Simulation summary

DFT-HSE06 predicts that the (10-10) surface of trigonal Se (space group P3121) (ending in Se over Se and Se, from the bulk band edges) has an ionization potential of 5.48 eV. Measurements on Se (P3121) find an ionisation energy of 6 eV (photoemission threshold).